Computed values

Crystal & System & Theory & Length of the shortest molybdenum–molybdenum bond [Å] & d$_{max}$(Mo–Mo) [Å] & Minimum substrate–adsorbate bond length d(Mo–O) [Å] & Maximum bond length r$_{max}$(Mo–O_ads) [Å] \\
\hline
pristine molybdenum (110) substrate & surface Mo atom (bonded to 10 Mo, and to 2 O of the adsorbate; 0.1 Å above the adsorbate-free surface's top heavy atom) beside intact adsorbed hexafluoroacetylacetone (enol), adsorbed at a surface density of 0.89 × 10¹⁴ per cm² & r²SCAN+rVV10 & 2.67 & 3.26 & 2.20 & 2.31 \\